Computed values

BaAgSn2S4 (Cmcm) by r²SCAN+rVV10 → colour parameter L* 64, a* value 0.00, CIELAB b* -5, metric chroma C*ab 5
Y3RhAg2 (Cmmm) by DFT-r2SCAN → colour parameter L* 71, a* value 7, CIELAB b* 6, metric chroma C*ab 9
Ca2CuAu3Ge4 (P-4m2) by DFT-r2SCAN → colour parameter L* 73, a* value 12, CIELAB b* 6, metric chroma C*ab 13
La3Te2S (P-3m1) by r²SCAN+rVV10 → colour parameter L* 51, a* value 12, CIELAB b* 8, metric chroma C*ab 14
Sc3Hf2Zn3 (Immm) by DFT-r2SCAN → colour parameter L* 77, a* value -1, CIELAB b* 1, metric chroma C*ab 1
LaSc3Ag4 (P4/mmm) by DFT-r2SCAN → colour parameter L* 72, a* value 6, CIELAB b* 1, metric chroma C*ab 6
Ba4PtAu2 (C2/m) by DFT-r2SCAN → colour parameter L* 75, a* value -3, CIELAB b* 47, metric chroma C*ab 47
Pt2RhSb (Cmmm) by DFT-r2SCAN → colour parameter L* 82, a* value -2, CIELAB b* 1, metric chroma C*ab 2
Sr2AgZn3 (Cm) by DFT-r2SCAN → colour parameter L* 83, a* value 0.00, CIELAB b* 0.00, metric chroma C*ab 0.00
AlB2-type LuB2 (P6/mmm) by DFT-r2SCAN → colour parameter L* 66, a* value -2, CIELAB b* 6, metric chroma C*ab 6
BaMg4Si2 (Cmmm) by DFT-r2SCAN → colour parameter L* 81, a* value 0.00, CIELAB b* -2, metric chroma C*ab 2
BaZnAl2 (R3m) by DFT-r2SCAN → colour parameter L* 80, a* value -5, CIELAB b* 7, metric chroma C*ab 8
Sr5Si4 (C2/m) by DFT-r2SCAN → colour parameter L* 71, a* value -3, CIELAB b* -1, metric chroma C*ab 3
Ba2NiCuIn6 (R-3m) by DFT-r2SCAN → colour parameter L* 85, a* value 2, CIELAB b* 4, metric chroma C*ab 5
YNi2Tl (Pmma) by DFT-r2SCAN → colour parameter L* 79, a* value 1, CIELAB b* 2, metric chroma C*ab 2
BaCu5Ga7 (Imm2) by DFT-r2SCAN → colour parameter L* 87, a* value 0.00, CIELAB b* 1, metric chroma C*ab 1